- Mg1 O2 Zn1 (Cm), biaxial ε$_{∥}$ = -1%, (010) plane: DFT-LDA CBM effective mass 0.26 m_e
- HgZn5S6 (P3m1): mBJ CBM effective mass 0.35 m_e
- Nb1 O5 Ta1 (Pm), (010) in-plane biaxial strain of +2%, no out-of-plane cell relaxation: DFT (PBE) (remark: doubtful) CBM effective mass 0.79 m_e
- Pb2HfTiO6 (Fm-3m): PBE+U CBM effective mass 0.28 m_e
- Hf1 O6 Sr2 Ti1 (Amm2): r2SCAN meta-GGA CBM effective mass 2.42 m_e
- Al2NP (P-6m2): r²SCAN+rVV10 CBM effective mass 0.18 m_e
- LaAlO3 (R-3): DFT-LDA (remark: doubtful) CBM effective mass 0.91 m_e
- Ba1 Fe1 H6 Mg1 (F-43m): DFT-LDA CBM effective mass 0.94 m_e